Task: estimate the r2SCAN+rVV10 result for C₁₂H₂₂ClNO₄ (space group P2₁).
Answer: per-atom electron population of the occupied C(2p) states 2.8, normalized first moment of the occupied C 2p projected density of states about the VBM -4.61 eV, per-atom electron population of the occupied H(1s) states 0.7, normalized first moment of the occupied H 1s projected density of states about the VBM -4.82 eV, per-atom electron population of the occupied O(2p) states 4.6 and normalized first moment of the occupied O 2p projected density of states about the VBM -3.61 eV

Q: What does r2SCAN+rVV10 shifted to the HSE06 gap give for Cs2PbSn2Se4 (space group C2/m)?
A: The zero-frequency electronic refractive index is 2.92, the ε_∞ is 8.53, the real part of the complex refractive index at 589 nm is 3.46, the Δn(λ → ∞) is 0.599, the birefringence at 589 nm is 1.849 and the photon energy at which the direct absorption coefficient reaches 1 μm⁻¹ is 1.33 eV.

Task: estimate the r²SCAN result for RuCrV₂ (space group P4/mmm).
Answer: ρλ figure of merit along the worst transport axis 14.7 ×10⁻¹⁶ Ω m² and transport spin polarisation 36 %

Q: What does r²SCAN give for SrZn₂As₂O₈ (space group P2₁/c)?
A: The V_zz at the Sr nucleus is -4.53 ×10²¹ V/m², the asymmetry parameter η of the Sr EFG tensor is 0.58, the magnitude of the Sr quadrupole coupling constant is 33.4 MHz and the highest ν_NQR(Sr) is 5.42 MHz.

Q: What does r²SCAN give for Co₃SrGe₂ (space group P6₃/mmc)?
A: The magnitude of the Ge quadrupole coupling constant is 12.0 MHz and the highest ν_NQR(Ge) is 2.00 MHz.

Q: What does r²SCAN give for Zr2TaAl (space group Pmmm)?
A: The V/N is 20.0 Å³/atom.

Task: estimate the r²SCAN result for Ni₅Co₄ (space group I4/mmm).
Answer: unscreened free-electron (Drude) plasma energy 6.68 eV, lowest plasmon energy 11.92 eV, LSPR quality factor −ε′/ε″ (λ = 633 nm) 0.56, opaque-surface solar absorptance α_sol 27 %, visible light transmission (VLT) through a 10 nm film 19 % and hyperbolic bandwidth 0.00 eV

Q: What does r²SCAN give for Tl₃Tb₅ (space group I4/mcm)?
A: The ΔH_f is -0.46 eV atom⁻¹.

Q: What does r²SCAN give for AmY₆O₁₂ (space group R3̄)?
A: The 300 K effective density of valence-band states N_V is 6.4e+20 cm^-3, the energy offset ΔE to the next same-spin valence band is 0.00 eV and the E_VBM − E_VBM(opposite spin) is 0.21 eV.

Q: What does r²SCAN give for Sn₇Ag₄Ca₃ (space group C2/m)?
A: The Ca 3d partial density of states at the Fermi level per eV per Ca atom is 0.25, the Ag 4d partial density of states at the Fermi level per eV per Ag atom is 0.057, the Sn 5s partial density of states at the Fermi level per eV per Sn atom is 0.066 and the Sn 5p partial density of states at the Fermi level per eV per Sn atom is 0.38.

Q: What does r²SCAN give for Al₃Ir (space group P4₂/mnm)?
A: The ΔH_f is -0.61 eV atom⁻¹.

Q: What does HSE06 give for AlHgAgF₆ (space group P3̄1c)?
A: The theoretical direct band gap is 2.94 eV, the theoretical SOC-corrected band gap is 2.84 eV and the theoretical minimum direct band gap with spin-orbit coupling is 2.85 eV.

Task: estimate the r2SCAN+U+rVV10 result for Mn₂Tl₃RbCl₉ (space group P3̄m1).
Answer: d_NN(Mn–Cl) 2.36 Å, d_NN(Rb–Cl) 3.19 Å and d_NN(Tl–Cl) 3.24 Å

Q: What does r2SCAN+U give for Rb2NaCeBr6 (space group P21/c)?
A: The magnitude of the Na quadrupole coupling constant is 0.337 MHz and the highest ν_NQR(Na) is 0.189 MHz.

Q: What does r²SCAN give for Mg₃ScY₂ (space group P4/mmm)?
A: The V/N is 26.3 Å³/atom.

Task: estimate the r²SCAN result for Pt₃LaSi₂ (space group C2/m) (remark: metallic, and in good metals electrons carry most of the heat).
Answer: ratio of bulk to shear moduli (K/G) 3.01, longitudinal wave speed c_L 4.27 km s⁻¹, shear-wave speed c_s 2.05 km s⁻¹, average acoustic velocity 2.30 km s⁻¹, Debye characteristic temperature 261 K and minimum lattice thermal conductivity 0.67 W/mK

Q: What does r²SCAN give for UCd₂PbO₆ (space group R3̄)?
A: The energy separation between the two highest valence bands is 0.68 eV.

Task: estimate the r2SCAN+rVV10 result for Rb4PaNp3Te8 (space group R-3m).
Answer: V/N 38.3 Å³/atom

Q: What does HSE06 give for RbFr₃F₄ (space group Cmmm)?
A: The theoretical band gap is 6.29 eV.

Task: estimate the r²SCAN result for Al₃Zn₅La₂ (space group P4̄m2).
Answer: interband contribution to ε_2 at 3 eV 14 and interband contribution to ε_2 at 5 eV 7.7

Q: What does HSE06 give for IrRhAsO₆ (space group P3̄1c)?
A: The theoretical band gap is 0.00 eV.

Task: estimate the r²SCAN result for MgCu2-type Ni₂Yb.
Answer: bulk modulus K 119 GPa

Task: estimate the r²SCAN result for MnPt3Ga2 (space group C2/m).
Answer: density of states at the Fermi level with spin-orbit coupling 0.21 per eV per atom

Task: estimate the HSE06 result for LaEuI4 (space group C2/c) (remark: HSE06's gap comes out well under the semilocal one, so its electrons may have settled in another state).
Answer: theoretical band gap 0.00 eV

Task: estimate the r²SCAN result for Al₄PdSr (space group Cmcm).
Answer: per-atom electron population of the occupied Pd(4d) states 9.3, occupied Pd 4d band centre relative to E_F -4.27 eV, per-atom electron population of the occupied Al(3p) states 2.2 and occupied Al 3p band centre relative to E_F -2.85 eV

Task: estimate the r²SCAN result for Rh₄Zr₃Sc (space group Pmmm).
Answer: volume-normalised absorption cross-section of a small spherical particle in water over 400–700 nm 18 μm²/μm³ and volume-normalised absorption cross-section of a small spherical particle in water over 700–1350 nm 6.6 μm²/μm³

Task: estimate the r²SCAN result for Mn2Fe(CN)6 (space group P-31m).
Answer: V_zz at the Mn nucleus 0.33 ×10²¹ V/m², asymmetry parameter η of the Mn EFG tensor 0.00, magnitude of the Mn quadrupole coupling constant 2.59 MHz, highest ν_NQR(Mn) 0.778 MHz, V_zz at the Fe nucleus -0.98 ×10²¹ V/m² and asymmetry parameter η of the Fe EFG tensor 0.00

Task: estimate the r²SCAN result for YScRuPt (space group F-43m).
Answer: average Bader volume of Y 13.4 Å3, average Bader volume of Sc 10.6 Å3, average Bader volume of Ru 23.7 Å3 and average Bader volume of Pt 26.5 Å3

Q: What does r²SCAN give for SnZr₂Hf (space group P4/mmm)?
A: The volume-normalised absorption cross-section of a small spherical particle in water over 400–700 nm is 16 μm²/μm³ and the volume-normalised absorption cross-section of a small spherical particle in water over 700–1350 nm is 4.5 μm²/μm³.

Q: What does GW (G0W0 from r2SCAN) give for BaGeSi₃O₉ (space group P6̄c2)?
A: The theoretical direct band gap is 7.59 eV, the Z factor at the valence band edge is 0.80, the Z(CBM) is 0.87, the theoretical SOC-corrected band gap is 7.36 eV and the theoretical minimum direct band gap with spin-orbit coupling is 7.59 eV.

Q: What does r²SCAN give for CuAu2F8 (space group P21/c)?
A: The linear pressure coefficient of E_g is -12.7 meV/GPa, the theoretical band-gap deformation potential dE_g/d ln V is 0.31 eV, the theoretical logarithmic volume derivative of the minimum direct bandgap is 0.42 eV, the relative change in magnetic moment per unit volumetric strain, (dM/M)/(dV/V) is 0.01 and the hydrostatic bulk modulus is 24.2 GPa.

Task: estimate the r²SCAN result for SrBi2Ta2O9 (space group Aea2).
Answer: V_zz at the Sr nucleus -0.48 ×10²¹ V/m², asymmetry parameter η of the Sr EFG tensor 0.72, magnitude of the Sr quadrupole coupling constant 3.51 MHz, highest ν_NQR(Sr) 0.560 MHz, V_zz at the Bi nucleus -52.9 ×10²¹ V/m² and asymmetry parameter η of the Bi EFG tensor 0.28